ordered GaP₀.₅As₀.₂₅Sb₀.₂₅ [#156] was studied in HSE06, where its calculated Eg equals 0.3 eV.
Within mBEEF, ordered CdSe₀.₆Te₀.₄ [#160] is found to have a ΔEf of -0.6 eV per atom.
WTi₃N₄ [#25] was studied in MS2, where its density of electronic states g(E) within roughly 0.2 eV on either side of the Fermi level equals 0.277 states/eV per atom, its spin polarization P close to the Fermi level equals -58.40 % and its largest atomic spin magnetic moment equals 0.608 Bohr magnetons.
Within GGA-PBEsol, WAg2Ni [P4/mmm] is found to have a lowest zone-centre optic mode frequency (negative when imaginary) of 51.14 cm-1.
Within GGA-PBEsol, Sc₂MoZn₅ [#107] is found to have an elastic stiffness constant C33 of 140.8 GPa, an elastic stiffness constant C44 of 66.00 GPa and a Poisson's ratio (Hill) of 0.378.
TaMoSi₄C₆ [#156] was studied in MACE-MPA-0 (machine-learned potential) (remark: without LO-TO splitting), where its highest phonon wavenumber at q = 0 (without LO–TO splitting) equals 736 cm-1.
LiAgGa₂Te₄ [#82] (+1.2% [110] uniaxial strain) was studied in GGA-PBEsol, where its lowest zone-centre optic mode frequency (negative when imaginary) equals 35.75 cm-1.
Within GGA-PBEsol, NiAg₃ [#123] is found to have a density of electronic states g(E) within roughly 0.2 eV on either side of the Fermi level of 0.621 states/eV per atom, an average Fermi velocity of 4.562 10⁵ m/s, a GH of 40.20 GPa, an isotropic Young's modulus in the Voigt–Reuss–Hill (VRH) scheme of 109.9 GPa, an elastic stiffness constant C11 of 194.6 GPa and an elastic stiffness constant C12 of 90.61 GPa.
Within MACE-MPA-0 (machine-learned potential), YbNi4Au [F-43m] (remark: without LO-TO splitting) is found to have a highest phonon wavenumber at q = 0 (without LO–TO splitting) of 292 cm-1.
Ga₄Al₃As₃Sb₄ [#160] was studied in SOGGA11, where its ΔEf equals -0.2 eV per atom.
WSi₂C₃ [#156] was studied in vdW-DF, where its cell volume per atom equals 12 Å3/atom.
ordered In₀.₅Ga₁.₅S₂Te [#8] was studied in GGA-PBEsol (remark: doubtful), where its direction-averaged hole mass mh (harmonic mean) equals 0.504 mₑ.